lead tungsten sulfide (Pb3WS6) (#225)
functional: DFT (PBE)
V/N: 26.3 Å³/atom

lithium lead germanide (LiPbGe) (#194)
functional: AM05
V/N: 22.1 Å³/atom